DFT results

According to RPBE ΔSCF on r2SCAN+rVV10 geometries, a surface Cu atom (bonded to 9 Cu, and to Al of the adsorbate; level with the adsorbate-free surface's top heavy atom; one of 3 alike) beside intact adsorbed AlCl on clean Cu(111) (coverage = 1.14/nm2) (remark: its lab check passed, but had no case like this) has a Cu 2p3/2 core-level binding energy relative to E_F (calibrated against one experimental peak) of 933.01 eV and a ΔBE(Cu 2p3/2) vs. the substrate peak of 0.20 eV.